First-principles data

GeO2/Ge(110), O atom (bonded to 2 Ge at 1.74 to 1.77 Å with an angle of 132°; 3.3 Å from the defect's centre; 0.6 Å into the amorphous GeO2 from the interface) at a Ge dangling bond (backed by three Ge) (charge 0; spin moment 1 μB; 0.9 Å into the Ge from the interface) in a stack by PBEsol ΔSCF on HSE06 geometries (remark: atoms' shifts narrowly missed their lab check; one small model of the interface) -> initial-state part of the O 1s shift (relative to the same atom without the defect) -0.03 eV, final-state (screening) part of the O 1s shift (relative to the same atom without the defect) -0.03 eV
fluorinated (-111) surface of monoclinic HfO2 with 18.3 F atoms per nm², O atom (bonded to C, and to Hf of the surface) of intact adsorbed dicobalt hexacarbonyl tert-butylacetylene, θ = 0.76 nm⁻² by r²SCAN ΔSCF on r²SCAN+rVV10 geometries (remark: its lab check passed, but had no case like this; the surface is metastable, as it has a lower form; a bond of the surface opens) -> initial-state part of the O 1s shift (relative to the substrate's own line) 1.41 eV
amorphous SiO2 film on amorphous InGaZnO4, O atom (bonded to 1 H at 1.01 Å, 2 In at 2.12 to 2.19 Å and 1 W at 2.37 Å; bonded to the added H and W; 6.0 Å into the amorphous InGaZnO4 from the other interface) at W on Ga's site with added H (charge +3; spin moment 1 μB; 6.8 Å into the amorphous InGaZnO4 from the interface) in a stack by PBEsol ΔSCF on HSE06 geometries (remark: atoms' shifts narrowly missed their lab check; one small model of the interface; includes a wider rearrangement of the stack; an unsure alignment) -> initial-state part of the O 1s shift (relative to the mean line inside the amorphous InGaZnO4 without the defect) 1.31 eV, final-state (screening) part of the O 1s shift (relative to the mean line inside the amorphous InGaZnO4 without the defect) 0.37 eV